Simulation summary

[r2SCAN] TlHCO2 (Pnna): energy above hull = 106 meV/atom, cohesive energy = 4.49 eV/atom, density = 5.32 g/cm³, formation energy with spin-orbit coupling = -0.909 eV/atom